Formula  Functional  Remark  Atomic adsorption energy with respect to the isolated atom (negative means binding) [eV]
one Ti adatom on O/TiN(111) (θ_O = 1 ML, O on the sites of the next N layer)  rev-vdW-DF2  the same calculation in r2SCAN+rVV10 missed its lab check on metal adatoms; an idealized termination  -5.959